Computed values

monoclinic K$_{4}$Ti$_{7}$O$_{14}$ [#4]
functional: r2SCAN
bulk elastic modulus: 89 GPa

hexagonal Ta$_{2}$InC [#194]
functional: r2SCAN
bulk elastic modulus: 188 GPa

orthorhombic K$_{2}$Sn$_{2}$O$_{3}$ [#53]
functional: r2SCAN+rVV10
bulk elastic modulus: 34 GPa

TaFeP [Pnma]
functional: r2SCAN+rVV10
bulk elastic modulus: 291 GPa

tetragonal CuIn$_{2}$PSe$_{2}$ [#119]
functional: r2SCAN+rVV10
bulk elastic modulus: 67 GPa

rhombohedral Ca$_{3}$CuGa$_{2}$P$_{3}$S [#160]
functional: r2SCAN
bulk elastic modulus: 71 GPa

Li8HfO6 [P63cm]
functional: r2SCAN
bulk elastic modulus: 75 GPa

trigonal Ti$_{8}$CdB$_{14}$Sb [#156]
functional: r2SCAN
bulk elastic modulus: 188 GPa